complexation of aqueous [TaO(OH)3(H2O)2] by C5H9NO2 to form [Ta(C5H9NO2)(OH)5] with loss of H2O, ligand, in any protonation state: L-prolinate | r2SCAN-D4/SMD//B3LYP-D4 with no outer waters (remark: not checked against measurements, and ωB97M-V/SMD's mean absolute error on binding constants is 9.3 log units) | log10 equilibrium constant (25 °C) 3.4
ligand exchange reaction [Hf(C2H5NO2)(OH)2(H2O)3]²⁺ + C2H5NO2 → [Hf(C2H4NO2)(C2H5NO2)(OH)(H2O)3]²⁺ + H2O in water, ligand, in any protonation state: glycinate | PBE0-D3(BJ)/SMD//B3LYP-D4 with no outer waters (remark: not checked against measurements, and ωB97M-V/SMD's mean absolute error on binding constants is 9.3 log units) | log10 equilibrium constant (25 °C) 4.6
complexation of aqueous [CrO2(OH)2] by C3H4O4 to form [CrO2(C3H3O4)(OH)] with loss of H2O, ligand, in any protonation state: malonate | LC-ωPBE-D3(BJ)/SMD//B3LYP-D4 with no outer waters (remark: not checked against measurements, and ωB97M-V/SMD's mean absolute error on binding constants is 9.3 log units) | log10 equilibrium constant (25 °C) -4.7
ligand exchange between [Ta(C2H3O2)(OH)5]⁻ and C2H4O2 yielding [TaO(C2H3O2)2(OH)2(H2O)]⁻ and H2O in aqueous solution, ligand, in any protonation state: acetate | LC-ωPBE-D3(BJ)/SMD//B3LYP-D4 with no outer waters (remark: not checked against measurements, and ωB97M-V/SMD's mean absolute error on binding constants is 9.3 log units) | log10 equilibrium constant (25 °C) 2.2
binding of neutral C3H7NO3 to [Hf(OH)4(H2O)2] in water yielding [Hf(C3H6NO3)(OH)3(H2O)] and 2 H2O, ligand, in any protonation state: L-serinate | ωB97M-V/SMD//B3LYP-D4 with no outer waters (remark: not checked against measurements, and ωB97M-V/SMD's mean absolute error on binding constants is 9.3 log units) | log10 equilibrium constant (25 °C) 3.8 | standard reaction free energy ΔG° at 25 °C -21.8 kJ mol⁻¹
the aqueous equilibrium [Ge(OH)6]²⁻ + C3H6O3 ⇌ [Ge(C3H4O3)(OH)4]²⁻ + 2 H2O, ligand, in any protonation state: L-lactate | ωB97M-V/SMD//B3LYP-D4 with no outer waters (remark: not checked against measurements, and ωB97M-V/SMD's mean absolute error on binding constants is 9.3 log units) | log10 equilibrium constant (25 °C) 14.7 | standard reaction free energy ΔG° at 25 °C -84.1 kJ mol⁻¹
[Sn(OH)6]2- + C6H6O2 = [Sn(C6H4O2)(OH)4]2- + 2 H2O (aqueous), ligand, in any protonation state: catecholate | PBE0-D3(BJ)/SMD//B3LYP-D4 with no outer waters (remark: not checked against measurements, and ωB97M-V/SMD's mean absolute error on binding constants is 9.3 log units) | log10 equilibrium constant (25 °C) 11.7
complexation of aqueous [TeO(OH)2(H2O)] by C2H2O4 to form [Te(C2HO4)(OH)3] with loss of H2O, ligand, in any protonation state: oxalate | r2SCAN-D4/SMD//B3LYP-D4 with no outer waters (remark: not checked against measurements, and ωB97M-V/SMD's mean absolute error on binding constants is 9.3 log units) | log10 equilibrium constant (25 °C) 5.8
[TiO(C2H3O2)(OH)3(H2O)]2- + C2H4O2 = [TiO(C2H3O2)2(OH)2]2- + 2 H2O (aqueous), ligand, in any protonation state: acetate | PBE0-D3(BJ)/SMD//B3LYP-D4 with no outer waters (remark: not checked against measurements, and ωB97M-V/SMD's mean absolute error on binding constants is 9.3 log units) | log10 equilibrium constant (25 °C) 8.0
the aqueous equilibrium [MoO2(C2H2O4)(C2O4)(OH)]⁻ + C2H2O4 ⇌ [MoO2(C2HO4)(C2H2O4)(C2O4)]⁻ + H2O, ligand, in any protonation state: oxalate | PBE0-D3(BJ)/SMD//B3LYP-D4 with no outer waters (remark: not checked against measurements, and ωB97M-V/SMD's mean absolute error on binding constants is 9.3 log units) | log10 equilibrium constant (25 °C) -2.8
ligand exchange between [WO3(OH)]⁻ and C4H6O5 yielding [WO2(C4H4O5)(OH)]⁻ and H2O in aqueous solution, ligand, in any protonation state: L-malate | PBE0-D3(BJ)/SMD//B3LYP-D4 with no outer waters (remark: not checked against measurements, and ωB97M-V/SMD's mean absolute error on binding constants is 9.3 log units) | log10 equilibrium constant (25 °C) 6.8
binding of neutral C2H2O4 to [Pt(OH)4(H2O)2] in water yielding [Pt(C2O4)(OH)2(H2O)2] and 2 H2O, ligand, in any protonation state: oxalate | r2SCAN-D4/SMD//B3LYP-D4 with no outer waters (remark: not checked against measurements, and ωB97M-V/SMD's mean absolute error on binding constants is 9.3 log units) | log10 equilibrium constant (25 °C) 14.0
the aqueous equilibrium [Sn(C2H3O2)(OH)3(H2O)2] + C2H4O2 ⇌ [Sn(C2H3O2)2(OH)2(H2O)2] + H2O, ligand, in any protonation state: acetate | r2SCAN-D4/SMD//B3LYP-D4 with 12 explicit outer waters (remark: not checked against measurements, and ωB97M-V/SMD's mean absolute error on binding constants is 2.5 log units) | log10 equilibrium constant (25 °C) 0.0
the aqueous equilibrium [Zr(OH)4(H2O)2] + C3H7NO2 ⇌ [Zr(C3H7NO2)(OH)4(H2O)] + H2O, ligand, in any protonation state: β-alaninate | PBE0-D3(BJ)/SMD//B3LYP-D4 with no outer waters (remark: not checked against measurements, and ωB97M-V/SMD's mean absolute error on binding constants is 9.3 log units) | log10 equilibrium constant (25 °C) 3.4
ligand exchange between [MoO3(C6H4O2)]²⁻ and C6H6O2 in water (yielding [MoO2(C6H4O2)2]²⁻ + H2O), ligand, in any protonation state: catecholate | ωB97M-V/C-PCM//B3LYP-D4 with no outer waters (remark: not checked against measurements, and ωB97M-V/SMD's mean absolute error on binding constants is 9.3 log units) | log10 equilibrium constant (25 °C) 5.8
binding of neutral C2H8N2 to [Pt(OH)4(H2O)2] in water yielding [Pt(C2H8N2)(OH)4] and 2 H2O, ligand, in any protonation state: ethylenediamine | PBE0-D3(BJ)/SMD//B3LYP-D4 with 12 explicit outer waters (remark: not checked against measurements, and ωB97M-V/SMD's mean absolute error on binding constants is 2.5 log units; a structure keeps a stray imaginary mode) | log10 equilibrium constant (25 °C) 27.2
ligand exchange reaction [Hf(OH)2(H2O)6]²⁺ + C2H6O2 → [Hf(C2H5O2)(OH)(H2O)6]²⁺ + H2O in water, ligand, in any protonation state: ethylene glycol | ωB97M-V/SMD//B3LYP-D4 with no outer waters (remark: not checked against measurements, and ωB97M-V/SMD's mean absolute error on binding constants is 9.3 log units) | log10 equilibrium constant (25 °C) 0.2 | standard reaction free energy ΔG° at 25 °C -1.1 kJ mol⁻¹
ligand exchange between [Ta(C2O4)2(OH)2(H2O)]⁻ and C2H2O4 yielding [Ta(C2O4)3(H2O)2]⁻ and H2O in aqueous solution, ligand, in any protonation state: oxalate | ωB97M-V/SMD//B3LYP-D4 with no outer waters (remark: not checked against measurements, and ωB97M-V/SMD's mean absolute error on binding constants is 9.3 log units) | log10 equilibrium constant (25 °C) 0.4 | standard reaction free energy ΔG° at 25 °C -2.3 kJ mol⁻¹
complexation of aqueous [ReO3(OH)(H2O)] by C6H6O2 to form [ReO3(C6H5O2)(H2O)] with loss of H2O, ligand, in any protonation state: catecholate | LC-ωPBE-D3(BJ)/SMD//B3LYP-D4 with no outer waters (remark: not checked against measurements, and ωB97M-V/SMD's mean absolute error on binding constants is 9.3 log units) | log10 equilibrium constant (25 °C) -1.8
ligand exchange between [WO2(C2H3O2)(OH)2(H2O)]⁻ and C2H4O2 yielding [WO2(C2H3O2)2(OH)(H2O)]⁻ and H2O in aqueous solution, ligand, in any protonation state: acetate | PBE0-D3(BJ)/SMD//B3LYP-D4 with no outer waters (remark: not checked against measurements, and ωB97M-V/SMD's mean absolute error on binding constants is 9.3 log units) | log10 equilibrium constant (25 °C) -1.7
the aqueous equilibrium [Zr(OH)4(H2O)2] + C4H6O5 ⇌ [Zr(C4H4O5)(OH)2(H2O)2] + 2 H2O, ligand, in any protonation state: L-malate | r2SCAN-D4/SMD//B3LYP-D4 with 12 explicit outer waters (remark: not checked against measurements, and ωB97M-V/SMD's mean absolute error on binding constants is 2.5 log units) | log10 equilibrium constant (25 °C) 6.4
aqueous equilibrium [Sb(OH)3] + Br⁻ + H⁺ ⇌ [SbBr(OH)2(H2O)] | LC-ωPBE-D3(BJ)/SMD//B3LYP-D4 with no outer waters and a literature proton hydration energy (remark: not checked against measurements, and ωB97M-V/SMD's mean absolute error on binding constants is 9.3 log units) | log10 equilibrium constant (25 °C) 4.9
binding of neutral C6H13NO4 to [TaO(OH)3(H2O)2] in water yielding [Ta(C6H10NO4)(OH)2(H2O)] and 3 H2O, ligand, in any protonation state: bicinate | PBE0-D3(BJ)/SMD//B3LYP-D4 with 12 explicit outer waters (remark: not checked against measurements, and ωB97M-V/SMD's mean absolute error on binding constants is 2.5 log units) | log10 equilibrium constant (25 °C) 7.4
[TiO(OH)4]2- + C4H6O5 = [Ti(C4H3O5)(OH)3]2- + 2 H2O (aqueous), ligand, in any protonation state: L-malate | PBE0-D3(BJ)/SMD//B3LYP-D4 with 12 explicit outer waters (remark: not checked against measurements, and ωB97M-V/SMD's mean absolute error on binding constants is 2.5 log units) | log10 equilibrium constant (25 °C) 16.1